Computed values

1. MgCu2SiS4 [Pmn21, orthorhombic], (100) in-plane biaxial strain of +1.5%, no out-of-plane cell relaxation: LDA direction-averaged hole mass m_h (harmonic mean) 0.866 mₑ
2. B6NP5 [Pmm2, orthorhombic], (001) in-plane biaxial strain of +3%, no out-of-plane cell relaxation: TASK direction-averaged hole mass m_h (harmonic mean) 0.257 mₑ, median energy of optical excitations 6.885 eV